Computed values

At the DFT (PBEsol) level, ordered Cd0.6Zn0.4Se0.4Te0.6 (R3m) (remark: without LO-TO splitting) shows a top optical phonon of 197 cm⁻¹.